Simulation summary

monoclinic O$_{5}$TaV (P2$_{1}$/m, #11), in the TaNbO$_{5}$ lattice by vdW-DF-cx => theoretical minimum vertical band gap 1.294 eV
orthorhombic NbO$_{4}$V (Cmmm, #65), P = 10 GPa by PBEsol => net magnetization 0.30 μB per atom
tetragonal Br$_{2}$Mg$_{4}$NSb (I-4m2, #119) by PBE+D3 => average volume per atom 21.5 A^3/atom
Bi$_{3}$SbTe$_{6}$, 2D sheet, uniaxial Δa/a$_{0}$ = -2.4%, with a the shortest lattice vector by revPBE+D3(BJ) => conduction band minimum below the vacuum level 4.06 eV
TaSbS5 (I4mm) by PBE (remark: doubtful: it includes the strain energy of another functional's geometry) => formation energy -0.19 eV atom⁻¹
ZrSiO4 (C2/m) by PBEsol => lowest zone-center optical phonon frequency (negative if imaginary) -95.82 cm^-1
trigonal C$_{4}$Si$_{2}$TaTi (P3m1, #156), (11-20) biaxial strain, ε = -1.6% by PET-OMAD-S (machine-learned potential) => energy relative to the unstrained structure 7.133 meV atom⁻¹, average in-plane stress (tensile positive) -6.026 GPa
monoclinic In$_{4}$N$_{2}$PSb (Cm, #8), (001) biaxial strain, ε = -1% by LDA => average volume per atom 21.5 A^3/atom